Computed values

* ZrTeHI (R3m): DFT-LDA enthalpy of formation -1.08 eV atom⁻¹
* trigonal Ag2 Au1 Sn1 (No. 156): LAK (remark: doubtful: it includes the strain energy of another functional's geometry) enthalpy of formation 0.19 eV atom⁻¹
* rhombohedral Cd6 Mg1 Se5 Te2 (No. 160): DFT (PBEsol) enthalpy of formation -0.57 eV atom⁻¹
* tetragonal Ag1 Al3 Fe2 (No. 123): DFT-LDA (remark: doubtful: it includes the strain energy of another functional's geometry) enthalpy of formation -0.34 eV atom⁻¹
* triclinic Mo2 Te4 V1 (No. 2): DFT (PBEsol) enthalpy of formation -0.16 eV atom⁻¹
* triclinic Ge3 S3 Se1 Sn3 Te2 (No. 1), P1 ordering, 38% unlike pairs: DFT (PBEsol) enthalpy of formation -0.29 eV atom⁻¹
* hexagonal Co2 Ir3 Mo1 (No. 187): PET-OMat-S (machine-learned potential) enthalpy of formation -0.06 eV atom⁻¹
* BaGe2 (P-3m1): DFT (PBEsol) enthalpy of formation -0.58 eV atom⁻¹
* tetragonal B2 Co2 La1 (No. 139): RPA@r²SCAN enthalpy of formation -0.38 eV atom⁻¹
* Y4SnTe4 (C2/m): DFT (r2SCAN) enthalpy of formation -1.54 eV atom⁻¹
* Cs2AuAs (Cmcm): PBEsol+D3(BJ) (remark: doubtful: it includes the strain energy of another functional's geometry) enthalpy of formation -0.47 eV atom⁻¹
* monoclinic Bi4 O8 Pb1 Sr1 (No. 8): MACE-MPA-0+D3(BJ) (machine-learned potential) enthalpy of formation -1.65 eV atom⁻¹
* tetragonal Hf1 Si4 Ta5 (No. 83): WC (remark: doubtful: it includes the strain energy of another functional's geometry) enthalpy of formation -0.63 eV atom⁻¹
* Cu2CoI4 (Fmm2): DFT (PBEsol) enthalpy of formation -0.25 eV atom⁻¹
* Sc4SnPTe2 (P2/m): DFT-LDA (remark: doubtful: it includes the strain energy of another functional's geometry) enthalpy of formation -1.20 eV atom⁻¹
* monoclinic N5 Nb4 Ti1 (No. 12): PET-OMat-S (machine-learned potential) enthalpy of formation -1.11 eV atom⁻¹
* monoclinic Cs1 Na2 Se3 Ta1 Te1 (No. 8): DFT (r2SCAN) enthalpy of formation -1.16 eV atom⁻¹
* tetragonal Au1 Rh1 Ta1 Zn1 (No. 119): OFR2 (remark: doubtful: it includes the strain energy of another functional's geometry) enthalpy of formation -0.21 eV atom⁻¹
* trigonal Ag1 B1 Ti1 (No. 164): MACE-MPA-0 (machine-learned potential) enthalpy of formation -0.50 eV atom⁻¹
* tetragonal Ge1 Si1 V2 Zr2 (No. 107): DFT (r2SCAN) enthalpy of formation -0.77 eV atom⁻¹
* cubic Mn8 N1 (No. 225): hybrid DFT (HSE06) (remark: doubtful: it includes the strain energy of another functional's geometry) enthalpy of formation 0.77 eV atom⁻¹
* FePtSi (P63/mmc): mBEEF (remark: doubtful: it includes the strain energy of another functional's geometry) enthalpy of formation -0.43 eV atom⁻¹
* tetragonal Fe1 Hf1 Ni1 Si2 (No. 119): WC enthalpy of formation -0.72 eV atom⁻¹
* Co2Cu5 (R-3m): PET-OMat-S (machine-learned potential) enthalpy of formation 0.04 eV atom⁻¹
* Si2Ge3 (R3m): DFT (r2SCAN) enthalpy of formation 0.01 eV atom⁻¹
* rhombohedral Ba1 S1 Sr1 Te1 (No. 160): DFT (r2SCAN) enthalpy of formation -2.23 eV atom⁻¹
* orthorhombic Bi1 Ca2 Mg1 Sb1 (No. 36): GAM enthalpy of formation -0.36 eV atom⁻¹
* cubic Cs2 F6 Hg1 (No. 225): DFT (r2SCAN) enthalpy of formation -1.94 eV atom⁻¹
* monoclinic Hf1 Pt1 Se4 (No. 12): r²SCAN+D3(BJ) enthalpy of formation -0.91 eV atom⁻¹
* tetragonal Br1 I3 La2 O4 Sb2 (No. 107): rev-vdW-DF2 enthalpy of formation -2.11 eV atom⁻¹
* tetragonal Al1 Ir5 (No. 123): MS-B86bl enthalpy of formation 0.13 eV atom⁻¹
* MgZn2HgSTe3 (Pm): PET-OMat-S (machine-learned potential) enthalpy of formation -0.53 eV atom⁻¹